First-principles data

We ran r2SCAN meta-GGA on Mn$_3$B$_4$ (space group Immm) (+2% equibiaxial strain in (010), other strain components zero) and found that its magnetization M is 0.99 μB per atom.

When Ti2S3 (space group R-3) (+1.5% uniaxial strain along [11-20]) is calculated with DFT (PBEsol), the atomic volume is 17.0 A^3/atom.